Calculated properties

1. a shorted capacitor of wurtzite Al0.75Sc0.25N (0001) between Zr(0001) electrodes, 8 cation planes thick, ordered alloy with zigzag chains of the rarer cation, hcp Zr strained to fit the film, single domain: PBEsol on r2SCAN+rVV10 geometries (remark: the same calculation in r2SCAN+rVV10 missed its lab check; an interface reacted; includes any change in the interface's bonding) change in the electron barrier on polarization switching (pointing away from the electrode minus toward it) -0.83 eV
2. ferroelectric orthorhombic (Pca2_1) Hf0.5Zr0.5O2(001) sandwiched between short-circuited W(001) electrodes, 8 cation planes thick, ordered alloy, bcc W strained to fit the film, abrupt single-domain model, polarization counted from cubic fluorite: PBEsol with a finer k-mesh on r2SCAN+rVV10 geometries (remark: the same calculation in r2SCAN+rVV10 missed its lab check; the electrode is strained by up to 5.2%; includes any change in the interface's bonding) change in the electron barrier on polarization switching (pointing away from the electrode minus toward it) -0.19 eV